{"formula": "SiFI3/IrSi(011), Si-terminated, axes b < a < c", "xc": "rev-vdW-DF2", "remark": "some starts fell apart, so it may be short-lived", "d(I_ads–Ir_surf), shortest [Å]": 3.04, "F–Si bond length in the adsorbate [Å]": 1.60, "length of the longest Si-I bond within the adsorbed species [Å]": 2.49}